{"formula": "3C-carborundum", "sg": "F-43m", "case": "Re replacing C (ReC)", "xc": "r²SCAN with HSE06 band edges", "remark": "spin-orbit coupling matters here, and is left out; less sure for a partly filled d or f shell; an unsure finite-size correction", "(2+/3+) thermodynamic transition level above the valence band edge [eV]": 0.39, "(2+/3+) thermodynamic transition level below the conduction band edge [eV]": 1.84}
{"formula": "Hf-substitutional Si in freestanding ML 1T-HfS₂", "xc": "HSE", "remark": "such values missed their lab check", "(-/0) thermodynamic transition level above the valence band edge [eV]": 1.98, "(-/0) thermodynamic transition level below the conduction band edge [eV]": 0.20, "ε(0/-1) − E_vac [eV]": -5.08, "(2-/-) thermodynamic transition level above the valence band edge [eV]": 2.40, "(2-/-) thermodynamic transition level below the conduction band edge [eV]": -0.22, "ε(-1/-2) − E_vac [eV]": -4.65}
{"formula": "beta-Si3N4", "sg": "P63/m", "case": "As on N's site, on the N site with 3 Si neighbours at a mean 1.74 Å, net spin 1 μB at charge -3 and 0 μB at charge -4", "xc": "DD-r²SCAN", "remark": "it has rearranged away from the named sites; one charge is never the lowest (negative U); an unsure charge correction", "(4-/3-) thermodynamic transition level above the valence band edge [eV]": 5.62, "(4-/3-) thermodynamic transition level below the conduction band edge [eV]": 1.33}
{"formula": "Mo adatom on free-standing monolayer 2H-MoSe₂", "xc": "dielectric-dependent range-separated hybrid r²SCAN", "remark": "the defect holds the carrier little better than the perfect sheet does; the same atoms are lower as another defect; a charge is only barely stable; such values missed their lab check", "(2-/-) thermodynamic transition level above the valence band edge [eV]": 2.39, "(2-/-) thermodynamic transition level below the conduction band edge [eV]": 0.04, "ε(-1/-2) − E_vac [eV]": -3.59}
{"formula": "GaAs (gallium(III) arsenide)", "case": "Pt replacing Ga (PtGa), total spin moment of 1 μB in the 0 charge state and 0 μB in the -1 charge state", "xc": "DD-r²SCAN", "remark": "the spin is unsure", "(-/0) thermodynamic transition level above the valence band edge [eV]": 0.75, "(-/0) thermodynamic transition level below the conduction band edge [eV]": 0.60}
{"formula": "substitutional S at the W site in a freestanding 2H-WS₂ monolayer under a compressive biaxial strain of 2%", "xc": "r²SCAN+rVV10+SOC", "remark": "an unsure charge correction; such values missed their lab check", "(2-/-) thermodynamic transition level above the valence band edge [eV]": 2.34, "(2-/-) thermodynamic transition level below the conduction band edge [eV]": -0.58, "ε(-1/-2) − E_vac [eV]": -3.32}
{"formula": "bixbyite In2O3", "sg": "Ia-3", "case": "interstitial F, in its lowest form at each charge", "xc": "DD-r²SCAN", "remark": "not checked against measurements", "(-/0) thermodynamic transition level above the valence band edge [eV]": 1.51, "pressure dependence of the (0/-1) level above EV, d(ET − EV)/dP [meV/GPa]": -10, "pressure coefficient of EC − ε(0/-1) [meV/GPa]": 45}
{"formula": "ZnInGaO4", "sg": "R3m", "case": "Li on In's site", "xc": "r²SCAN with HSE06 band edges + a polaron self-interaction correction", "remark": "the host's gap may be too narrow; the carriers probably lie mostly on the host's atoms", "(2-/-) thermodynamic transition level above the valence band edge [eV]": 1.28, "(2-/-) thermodynamic transition level below the conduction band edge [eV]": 1.74}
{"formula": "AlN (aluminium nitride)", "case": "La replacing Al (LaAl)", "xc": "HSE", "remark": "less sure for a partly filled d or f shell; the host's gap may be too narrow", "(0/+) thermodynamic transition level above the valence band edge [eV]": 0.58, "(0/+) thermodynamic transition level below the conduction band edge [eV]": 5.02}
{"formula": "InP (indium(III) phosphide)", "case": "Ir replacing In (IrIn), total spin moment of 0 μB in the +2 charge state and 1 μB in the +1 charge state", "xc": "HISS", "remark": "this method missed its lab check", "(+/2+) thermodynamic transition level above the valence band edge [eV]": 0.35, "(+/2+) thermodynamic transition level below the conduction band edge [eV]": 1.38}
{"formula": "adatom of O on free-standing monolayer WSe2 (2H) under 2% biaxial compression", "xc": "rev-vdW-DF2", "remark": "the same atoms are lower as another defect; such values missed their lab check", "(-/0) thermodynamic transition level above the valence band edge [eV]": 1.84, "(-/0) thermodynamic transition level below the conduction band edge [eV]": -0.29, "ε(0/-1) − E_vac [eV]": -3.40}
{"formula": "B-site Cu substitutional in a freestanding hexagonal BN sheet", "xc": "r²SCAN+rVV10", "remark": "such values missed their lab check", "(-/0) thermodynamic transition level above the valence band edge [eV]": 2.65, "ε(0/-1) − E_vac [eV]": -3.39}
{"formula": "HfO₂ (hafnium dioxide)", "sg": "Pca2₁", "case": "P replacing Hf (PHf)", "xc": "r²SCAN with HSE06 band edges", "remark": "the host's gap may be too narrow; this method missed its lab check", "(-/+) thermodynamic transition level above the valence band edge [eV]": 3.22, "(-/+) thermodynamic transition level below the conduction band edge [eV]": 2.87}
{"formula": "YAl3N4", "sg": "Cm", "case": "B on N's site, an ordered alloy, on the 2a site with 2 Al + 2 Y neighbours at a mean 1.99 Å", "xc": "r²SCAN with HSE06 band edges", "remark": "an unsure finite-size correction; the host's gap may be too narrow", "(4+/5+) thermodynamic transition level above the valence band edge [eV]": 0.69, "(4+/5+) thermodynamic transition level below the conduction band edge [eV]": 3.02, "(2+/4+) thermodynamic transition level above the valence band edge [eV]": 0.85, "(2+/4+) thermodynamic transition level below the conduction band edge [eV]": 2.86}
{"formula": "Cu atom inserted into amorphous TiSi₂O₆", "case": "lowest-energy site per supercell, averaged over supercells", "xc": "r²SCAN+rVV10 on r²SCAN geometries", "remark": "not checked against measurements; a learned potential made the glass", "(+/2+) thermodynamic transition level above the valence band edge [eV]": 0.74}
{"formula": "m-zirconium oxide", "case": "vacancy–C defect pair (VO–CO), minimum-energy configuration at every charge state", "xc": "HSE", "remark": "its two charges lie on unlike sites or axes; not checked against measurements", "(2-/-) thermodynamic transition level above the valence band edge [eV]": 4.74, "pressure dependence of the (-1/-2) level above EV, d(ET − EV)/dP [meV/GPa]": 9, "pressure coefficient of EC − ε(-1/-2) [meV/GPa]": -12}